First-principles data

formula; space group; method; result
(01-14) Zr2Y3N4 surface; P-3m1, No. 164; DFT-PBEsol; work function 2.48 eV
Ti4CN3; R-3m, No. 166; DFT-r2SCAN; "spin polarisation of the current, negative for the minority spin 0.00 %; lowest plasma frequency of any direction 5.52 eV; highest plasma frequency of any direction 6.44 eV; resistivity times mean free path 8.5 10⁻¹⁶ Ω m²; resistivity times mean free path, along the best axis 7.9 10⁻¹⁶ Ω m²; resistivity times mean free path, along the worst axis 10.2 10⁻¹⁶ Ω m²"